Computed values

formula	symmetry	case	theory	remark	surface binding energy per adsorbed F atom with respect to ½ F2 (negative if favourable, not ZPE-corrected) [eV]
hexagonal MoP (molybdenum phosphide)	No. 187	unsupported (0001) film with a thickness of 1.75 nm, made, 11 atomic planes, Mo termination on each side, ordered F adsorption on the top surface at 5.5 atoms nm⁻²	r²SCAN	not checked against measurements	-4.24
Cu	Fm-3m	free-standing 0.76 nm thick (110) film, 6 atomic layers, with 5.5 F atoms/nm² adsorbed in an ordered layer on the top face	RPBE on rescaled r2SCAN geometries	not checked against measurements	-2.97
cubic Mo	No. 229	unsupported (110) film with a thickness of 1.78 nm, made, slab of 8 atomic layers, ordered F adlayer (7.1 atoms/nm²) on the top surface	PBEsol on rescaled r2SCAN geometries	not checked against measurements	-4.06
cubic Ir	No. 225	unsupported (111) film with a thickness of 0.67 nm, made, slab of 3 atomic layers, ordered F adlayer (7.8 atoms/nm²) on the top surface	RPBE on rescaled r2SCAN geometries	not checked against measurements	-2.22
cubic Ni-Al compound NiAl	No. 221	unsupported (110) film with a thickness of 0.61 nm, made, slab of 3 atomic layers, ordered F adlayer (8.6 atoms/nm²) on the top surface	r²SCAN	not checked against measurements	-3.92